Crystal  Symmetry  Case  Method  Remark  Result
Ca$_{3}$IrIn$_{3}$Ge$_{2}$  #189  (10$\bar{1}$0) face, 12.6 Å thin film  HSE06  -  computed bandgap 0.0 eV
AuIn$_{2}$  #140  -  r2SCAN  doubtful  electronic density of states near the Fermi level (within about 0.4 eV) 0.313 states/eV per atom
K2NaRhH6  P-3m1  Ca substituting for K, 1 in 12  r2SCAN  -  ΔE$_{sub}$ 0.1 eV
orthorhombic calcium difluoride  -  neutral N interstitial, Ca-rich limit, 48-atom supercell  GAM  doubtful: it includes the strain energy of another functional's geometry  E$_{f}$ 7.0 eV